Simulation summary

Crystal & Space group & System & Theory & Remark & Result \\
\hline
TiSiC$_{2}$ & P3m1 & neutral Ti$_\text{i}$, 36-atom simulation cell & RPBE & doubtful & total spin magnetic moment of the cell 0.147 μB; maximum spin magnetic moment on a single atom 0.096 μB \\
HfZr$_{2}$TiO$_{8}$ & P2 & As$_\text{O}$ (site 4 of 4), 12.5% As substitution & mBJ & doubtful & total spin magnetic moment of the cell 0.200 μB; maximum spin magnetic moment on a single atom 0.067 μB \\
Y$_{3}$Sc$_{2}$InN$_{6}$ & Pm & neutral V$_\text{Sc}$ (site 1 of 2), 24-atom simulation cell & PBEsol & doubtful: the moment doesn't fit the electron count, so bands are partly filled on this k-mesh & total spin magnetic moment of the cell 1.931 μB; maximum spin magnetic moment on a single atom 0.246 μB \\
Zn3SO6 & R3 & Cu substituting for Zn (site 3 of 3), 1 in 12 & revPBE & - & total spin magnetic moment of the cell 1 μB; maximum spin magnetic moment on a single atom 0.541 μB \\
rock-salt AgCl & - & S$_\text{Cl}$, 12.5% S substitution & PBEsol & doubtful & total spin magnetic moment of the cell 0.359 μB; maximum spin magnetic moment on a single atom 0.052 μB \\
Sn$_{2}$GeSiO$_{8}$ & P2/m & neutral V$_\text{Sn}$, 48-atom simulation cell & PBEsol & doubtful: the moment doesn't fit the electron count, so bands are partly filled on this k-mesh & total spin magnetic moment of the cell 3.886 μB; maximum spin magnetic moment on a single atom 0.487 μB \\
LiF$_{2}$H & R-3m & S$_\text{F}$, sublattice concentration 1/16 & PBE & - & total spin magnetic moment of the cell 1 μB \\
GeSi$_{2}$N$_{4}$ & P2$_{1}$/m & neutral V$_\text{N}$ (site 2 of 4), 28-atom simulation cell & LDA & doubtful & total spin magnetic moment of the cell 0.397 μB; maximum spin magnetic moment on a single atom 0.055 μB \\
K2WO4 & C2/m & neutral K vacancy (site 2 of 2), 28-atom cell & r2SCAN & - & total spin magnetic moment of the cell 1 μB; maximum spin magnetic moment on a single atom 0.143 μB \\
monoclinic NaOH & P2$_{1}$/m & Sr$_\text{Na}$, sublattice concentration 1/16 & r2SCAN & doubtful & total spin magnetic moment of the cell 0.111 μB; maximum spin magnetic moment on a single atom 0.002 μB \\
InGaSe2 & P-6m2 & Hg substituting for In, 1 in 8 & PBE+D3(BJ) & doubtful: the moment doesn't fit the electron count, so bands are partly filled on this k-mesh & total spin magnetic moment of the cell 0.531 μB; maximum spin magnetic moment on a single atom 0.018 μB \\
TiO$_{2}$ & Imma & Er$_\text{Ti}$, biaxial ε$_{∥}$ = +3% on (100), doping level 1/10 & PBEsol & - & total spin magnetic moment of the cell 4 μB; maximum spin magnetic moment on a single atom 3.093 μB \\
SiSSe & P1 & P$_\text{Se}$ (site 1 of 4), 25% P substitution & PBE & - & total spin magnetic moment of the cell 1 μB; maximum spin magnetic moment on a single atom 0.731 μB \\
Ba$_{3}$Ti$_{2}$SnO$_{9}$ & Cmm2 & N$_\text{O}$ (next to 2 Sn), 11.1% N substitution & PBE & - & total spin magnetic moment of the cell 1 μB; maximum spin magnetic moment on a single atom 0.614 μB \\
α-Si$_{3}$N$_{4}$ & - & neutral V$_\text{Si}$ (site 2 of 2), 28-atom simulation cell & PBE & - & total spin magnetic moment of the cell 4 μB \\
AlBP$_{2}$ & - & Si$_\text{Al}$ in a sheet, sublattice concentration 1/8 & PBEsol+U & - & total spin magnetic moment of the cell 1 μB; maximum spin magnetic moment on a single atom 0.124 μB \\
ScInGa$_{2}$O$_{6}$ & R3 & Pb$_\text{In}$, sublattice concentration 1/4 & vdW-DF2 & - & total spin magnetic moment of the cell 0.946 μB; maximum spin magnetic moment on a single atom 0.208 μB \\
MnSe & C2/m & neutral N$_\text{i}$, 36-atom supercell at +2% (11-20) epitaxial strain & LDA & doubtful & total spin magnetic moment of the cell 0.333 μB; maximum spin magnetic moment on a single atom 4.440 μB \\
ScAl$_{5}$N$_{6}$ & R3 & neutral V$_\text{N}$ (site 2 of 4), 24-atom simulation cell & PBE & - & total spin magnetic moment of the cell 1 μB; maximum spin magnetic moment on a single atom 0.174 μB \\
MnSbSe2I & C2/m & neutral Mn vacancy (next to 4 I and 2 Se), 30-atom cell & r2SCAN0 & - & total spin magnetic moment of the cell 23 μB; maximum spin magnetic moment on a single atom 4.579 μB \\
Hf₂SrBaO₆ & #65 & Fe replacing Hf, 25% Fe-doped & PBEsol & - & total spin magnetic moment of the cell 4 μB; maximum spin magnetic moment on a single atom 3.272 μB \\
ScAl$_{2}$N$_{3}$ & Immm & neutral V$_\text{Al}$, 30-atom simulation cell & PBEsol & doubtful: the moment doesn't fit the electron count, so bands are partly filled on this k-mesh & total spin magnetic moment of the cell 0.553 μB; maximum spin magnetic moment on a single atom 0.115 μB \\
SiO2 & I41/amd & Ag substituting for Si, 1 in 10 & LDA & - & total spin magnetic moment of the cell 1 μB; maximum spin magnetic moment on a single atom 0.364 μB \\
rhombohedral LiNbO$_{3}$ & R3c & W$_\text{Nb}$, sublattice concentration 1/8 & PBE & doubtful & total spin magnetic moment of the cell 0.332 μB; maximum spin magnetic moment on a single atom 0.139 μB \\
GaAlN$_{2}$ & C222 & Pb$_\text{Al}$, -0.5% biaxial strain in the (110) plane (cubic {100}), 1 in 8 substituted & PBE+D3(BJ) & - & total spin magnetic moment of the cell 0.926 μB; maximum spin magnetic moment on a single atom 0.118 μB \\
Ge$_{3}$Si$_{3}$N$_{8}$ & R3 & neutral V$_\text{N}$ (next to 3 Ge), 28-atom simulation cell & MS2 & - & total spin magnetic moment of the cell 1 μB; maximum spin magnetic moment on a single atom 0.081 μB \\
Ga$_{4}$Te$_{3}$Se & P3m1 & neutral Ga$_\text{Te}$ (site 2 of 3), 32-atom simulation cell & vdW-DF & doubtful: the moment doesn't fit the electron count, so bands are partly filled on this k-mesh & total spin magnetic moment of the cell 0.556 μB; maximum spin magnetic moment on a single atom 0.176 μB \\
HfSiO$_{4}$ & F-43m & neutral V$_\text{Si}$, 24-atom simulation cell & r2SCAN+D3(BJ) & - & total spin magnetic moment of the cell 4 μB; maximum spin magnetic moment on a single atom 1.097 μB \\
Mg$_{4}$CdCuO$_{6}$ & P2/m & neutral V$_\text{O}$ (site 1 of 4), 24-atom simulation cell & LDA & doubtful: the moment doesn't fit the electron count, so bands are partly filled on this k-mesh & total spin magnetic moment of the cell 0.872 μB; maximum spin magnetic moment on a single atom 0.383 μB \\
calcite-type GaBO$_{3}$ & - & Ge$_\text{B}$, sublattice concentration 1/8 & r2SCAN+rVV10 & - & total spin magnetic moment of the cell 1 μB; maximum spin magnetic moment on a single atom 0.131 μB \\
Pb$_{3}$Se$_{2}$Te & C2/m & Ga$_\text{Pb}$ (site 2 of 2), sublattice concentration 1/15 & PBE & doubtful & total spin magnetic moment of the cell 0.180 μB; maximum spin magnetic moment on a single atom 0.027 μB \\
Mo$_{2}$SSe$_{3}$ & P3m1 & Nb$_\text{Mo}$ (next to 6 Se), 12.5% Nb substitution & PBE+D3(BJ) & doubtful & total spin magnetic moment of the cell 0.442 μB; maximum spin magnetic moment on a single atom 0.081 μB \\